DFT results

PBEsol gives a neutral Ga-on-Al antisite in GaZnAlO4 [R3m] (28-atom simulation cell, with respect to the elemental phases) a defect formation energy of 2.5 eV. PBE gives Mg6Se2STe3 [P-62m] (remark: doubtful) a mean electronic relative permittivity of 7.653 and a long-wavelength refractive index (mean over directions) of 2.766. PBE+D3(BJ) predicts that a Sb substitutional on Sn in SnPtS2Se2 [Pm] (1 in every 4 substituted) has a lattice constant a of 5.333 Å, a lattice constant b of 3.727 Å, a lattice constant c of 6.404 Å, a mean distance from the doped site to its 6 nearest neighbours of 2.679 Å and a change in volume per atom of -0.608 %. PBEsol gives Pb2ZrTiO6 (lead zirconate titanate 50/50) [Fm-3m] an energy of formation of -2.5 eV/atom. PBEsol gives Ga substituting for Si (site 1 of 3) in PbSiC2 [P3m1] (11.1% Ga) a lattice constant a of 3.400 Å, a lattice constant c of 16.95 Å, a mean distance from the doped site to its 4 nearest neighbours of 2.135 Å and a change in volume per atom of 0.885 %. PBE predicts that a (100)-oriented surface of OsRuAl4 [C2/m] (12.5 Å slab) has a work function of 3.2 eV. PBE predicts that a neutral As-on-Al antisite (site 2 of 4) in Al4BAs5 [R3m] (40-atom cell, from the pure elements) (remark: doubtful) has a defect formation energy of 2.0 eV. HSE03 predicts that GeSb2Se4 [R3m] (remark: doubtful: the step to a band edge, which was taken from another method's bands, may not hold here) has a theoretical band gap of 0.3 eV.